When tetragonal Cs2EuCl4 (cesium europium chloride) (space group I4/mmm) is calculated with r²SCAN+rVV10, the Cs-site Vzz is -3.50 ×10²¹ V/m², the EFG asymmetry (Cs) is 0.00, the Cs quadrupolar coupling magnitude is 0.290 MHz, the position of the highest-frequency peak in the cesium NQR spectrum is 0.062 MHz, the Eu-site Vzz is -1.75 ×10²¹ V/m² and the EFG asymmetry (Eu) is 0.00.
We ran DFT-r2SCAN on rhombohedral intermetallic Sc2AgAu4Al (space group R-3m) and found that its bandwidth of hyperbolic dispersion is 0.00 eV and its mean ε2 over 800–2500 nm (interband only, no Drude term) is 48.